{"formula": "antifluorite lithium telluride", "case": "-4.5% [001] uniaxial strain", "xc": "PBEsol", "mass per unit volume [g cm⁻³]": 3.583, "mean nearest-neighbor separation [Å]": 2.774, "minimum first-shell distance around Li [Å]": 2.774, "longest center-to-vertex distance in the Li coordination polyhedron [Å]": 2.774, "strain averaged over the two transverse directions [%]": 1.228, "observed": "unstrained Li2Te (fluorite, Fm-3m): density 3.39 g/cm³ (X-ray)"}
{"formula": "NbVSe5", "sg": "Cm", "xc": "PBEsol", "mass per unit volume [g cm⁻³]": 4.765, "mean nearest-neighbor separation [Å]": 2.350, "lattice parameter a [Å]": 15.49, "lattice parameter b [Å]": 4.839, "lattice parameter c [Å]": 5.017, "cell angle beta (conventional cell) [degrees]": 92.96}